r²SCAN gives Zn4Si (I-42m) a formation energy per atom of 0.3 eV atom⁻¹. r²SCAN gives CuInBi (P6<sub>3</sub>mc) a formation energy per atom of 0.1 eV atom⁻¹. HSE gives LaAu<sub>2</sub>ZnGe (I-4m2) (remark: doubtful: it includes the strain energy of another functional's geometry) a formation energy per atom of -0.6 eV atom⁻¹. SG4 gives BaSr<sub>3</sub>Cl<sub>4</sub>I<sub>4</sub> (I4mm) (remark: doubtful: it includes the strain energy of another functional's geometry) a formation energy per atom of -2.1 eV atom⁻¹. r²SCAN predicts that Y2ZrIn2 (Immm) has a formation energy per atom of -0.4 eV atom⁻¹. GGA-PBEsol predicts that YNi<sub>3</sub>Zn<sub>2</sub> (P6/mmm) has a formation energy per atom of -0.4 eV atom⁻¹. HSE gives TiRu<sub>2</sub>Ni (P4/mmm) a formation energy per atom of -0.3 eV atom⁻¹. WC predicts that Hf3VAl2C2 (P3m1) (remark: doubtful: it includes the strain energy of another functional's geometry) has a formation energy per atom of -0.7 eV atom⁻¹. DFT-LDA gives InGa5Se5S (Cm) (remark: doubtful: it includes the strain energy of another functional's geometry) a formation energy per atom of -0.6 eV atom⁻¹. r²SCAN gives LaCuNiP<sub>2</sub> (I-4m2) a formation energy per atom of -0.9 eV atom⁻¹. r²SCAN gives Ca3BAsO3 (P63/mmc) a formation energy per atom of -2.6 eV atom⁻¹. rVV10 predicts that In3AlAs3N (R3m) (remark: doubtful: it includes the strain energy of another functional's geometry) has a formation energy per atom of -0.1 eV atom⁻¹.